Computed values

In5Al3P4Sb4 (R3m) by HISS+SOC => calculated energy gap 0.16 eV
CdPd₆Hf (P4/mmm) by DFT (r2SCAN) => mean atomic volume 15.9 A^3/atom